First-principles data

sulvanite Cu₃NbTe₄ in P4̄3m by DD-r²SCANH with spin-orbit coupling -> energy by which the lowest direct gap exceeds the band gap with the DD-r2SCANH functional 0.58 eV
Mg2Zn3SeS4 in I-4m2 by DD-r²SCANH with spin-orbit coupling -> energy by which the lowest direct gap exceeds the band gap with the DD-r2SCANH functional 0.00 eV
MgTiN₂ in R3̄m by DD-r²SCANH -> energy by which the lowest direct gap exceeds the band gap with the DD-r2SCANH functional 1.16 eV
Mg6SiO8 in Fm-3m by DD-r²SCANH -> energy by which the lowest direct gap exceeds the band gap with the DD-r2SCANH functional 0.02 eV
GeCN₃H₆I₃ in P2₁/c by DD-r²SCANH with spin-orbit coupling -> energy by which the lowest direct gap exceeds the band gap with the DD-r2SCANH functional 0.06 eV
YAg₃Te₃ in R3̄ by DD-r²SCANH with spin-orbit coupling -> energy by which the lowest direct gap exceeds the band gap with the DD-r2SCANH functional 0.00 eV
Ge₃As₂P in C2/m by DD-r²SCANH with spin-orbit coupling -> energy by which the lowest direct gap exceeds the band gap with the DD-r2SCANH functional 0.03 eV
chalcopyrite BeSiP₂ by DD-r²SCANH -> energy by which the lowest direct gap exceeds the band gap with the DD-r2SCANH functional 0.00 eV
magnesium zirconium trioxide (MgZrO₃) in R3̄ by DD-r²SCANH with spin-orbit coupling -> energy by which the lowest direct gap exceeds the band gap with the DD-r2SCANH functional 0.02 eV
MgCd3S4 in P-4m2 by DD-r²SCANH with spin-orbit coupling -> energy by which the lowest direct gap exceeds the band gap with the DD-r2SCANH functional 0.00 eV
HgCdS₂ in P4̄m2 by DD-r²SCANH with spin-orbit coupling -> energy by which the lowest direct gap exceeds the band gap with the DD-r2SCANH functional 0.00 eV
ZnBe₂Te₃ in Cc by DD-r²SCANH with spin-orbit coupling -> energy by which the lowest direct gap exceeds the band gap with the DD-r2SCANH functional 0.45 eV
RbErS₂ in R3̄m by DD-r²SCANH (remark: 4f levels left out) -> energy by which the lowest direct gap exceeds the band gap with the DD-r2SCANH functional 0.82 eV
zirconium(IV) molybdate (ZrMo₂O₈) in C2/m by DD-r²SCANH with spin-orbit coupling -> energy by which the lowest direct gap exceeds the band gap with the DD-r2SCANH functional 0.15 eV
AgHgS in P2₁/c by DD-r²SCANH with spin-orbit coupling -> energy by which the lowest direct gap exceeds the band gap with the DD-r2SCANH functional 0.14 eV
AgAlSiSe₄ in I4̄ by DD-r²SCANH with spin-orbit coupling -> energy by which the lowest direct gap exceeds the band gap with the DD-r2SCANH functional 0.20 eV
LiBi₃Si₂O₉ in P2₁/c by DD-r²SCANH with spin-orbit coupling -> energy by which the lowest direct gap exceeds the band gap with the DD-r2SCANH functional 0.10 eV
Cs₂Li₂ZrS₄ in C222 by DD-r²SCANH with spin-orbit coupling -> energy by which the lowest direct gap exceeds the band gap with the DD-r2SCANH functional 0.24 eV
barium copper tin selenide (BaCu₂SnSe₄) in Ama2 by DD-r²SCANH with spin-orbit coupling -> energy by which the lowest direct gap exceeds the band gap with the DD-r2SCANH functional 0.00 eV
BiVO4 in Pbcn by DD-r²SCANH with spin-orbit coupling -> energy by which the lowest direct gap exceeds the band gap with the DD-r2SCANH functional 0.00 eV
CsCuZrSe3 in Cmcm by DD-r²SCANH with spin-orbit coupling -> energy by which the lowest direct gap exceeds the band gap with the DD-r2SCANH functional 0.00 eV
CuZn₂GaTe₄ in I4̄2m by DD-r²SCANH with spin-orbit coupling -> energy by which the lowest direct gap exceeds the band gap with the DD-r2SCANH functional 0.00 eV
K₂Cu₂ThS₄ in C2/m by DD-r²SCANH with spin-orbit coupling -> energy by which the lowest direct gap exceeds the band gap with the DD-r2SCANH functional 0.00 eV
Ba₄Nb₂O₉ in P6₃/m by DD-r²SCANH with spin-orbit coupling -> energy by which the lowest direct gap exceeds the band gap with the DD-r2SCANH functional 0.00 eV
I-phase copper(I) tetrathiomolybdate by DD-r²SCANH with spin-orbit coupling -> energy by which the lowest direct gap exceeds the band gap with the DD-r2SCANH functional 0.36 eV
Cd₃Te₂S in P3m1 by DD-r²SCANH with spin-orbit coupling -> energy by which the lowest direct gap exceeds the band gap with the DD-r2SCANH functional 0.00 eV
YTa3O9 in P21/m by DD-r²SCANH with spin-orbit coupling -> energy by which the lowest direct gap exceeds the band gap with the DD-r2SCANH functional 0.14 eV
silver tetrathioarsenate (Ag₃AsS₄) in Pmn2₁ by DD-r²SCANH with spin-orbit coupling -> energy by which the lowest direct gap exceeds the band gap with the DD-r2SCANH functional 0.00 eV
BaSr₄O₅ in R3̄m by DD-r²SCANH with spin-orbit coupling -> energy by which the lowest direct gap exceeds the band gap with the DD-r2SCANH functional 0.00 eV
AgAl₅S₈ in F4̄3m by DD-r²SCANH with spin-orbit coupling -> energy by which the lowest direct gap exceeds the band gap with the DD-r2SCANH functional 0.01 eV
TlSbO₂ in C2/c by DD-r²SCANH with spin-orbit coupling -> energy by which the lowest direct gap exceeds the band gap with the DD-r2SCANH functional 0.98 eV
KAsO3 in P212121 by DD-r²SCANH with spin-orbit coupling -> energy by which the lowest direct gap exceeds the band gap with the DD-r2SCANH functional 0.06 eV